- interstitial hydrogen in amorphous gallium zinc oxide (Ga:Zn = 5:1), 174-atom model no. 5: HSE06 + transition-state theory with r2SCAN prefactors (remark: a learned potential made the glass; the activation energy is too high, to judge by measurements) E$_a$ of defect diffusion in charge state +1, 100–400 °C 1.14 eV, lg(D$_0$ / cm² s⁻¹), charge state +1, Arrhenius fit over 100–400 °C -2.0